Computed values

orthorhombic SnGeO₂ [Cmc2₁, orthorhombic], at p = 1 GPa | rev-vdW-DF2 | cell length a 4.663 Å | lattice parameter b 4.873 Å | unit-cell edge length c 11.23 Å | mass per unit volume 5.813 g/cm^3 | average nearest-neighbor distance ⟨d_NN⟩ 1.986 Å | shortest Sn nearest-neighbour distance 2.155 Å